## orthorhombic CuY2Mg2 (Ibam)
r2SCAN results
density of states within about 0.2 eV of the Fermi level: 0.729 states/eV per atom

## BeCu2Br4 (I-42m), (100) surface, 8.4 Å film
PET-MAD-S 1.6 (machine-learned potential) results
surface energy: 0.16 J/m2

## Zr3Pd3Zn2Al (Cm), Cu substituting for Zn, 1 in 12
r2SCAN results
lattice constant a: 7.132 Å
lattice constant b: 12.57 Å
lattice constant c: 3.483 Å
mean distance from the doped site to its 4 nearest neighbours: 2.667 Å
change in volume per atom: -0.239 %

## SbSeCl, S replacing Se (S_Se) in a sheet, 1 in every 10 substituted
mBEEF results
remark: doubtful: it includes the strain energy of another functional's geometry
substitution energy: -0.07 eV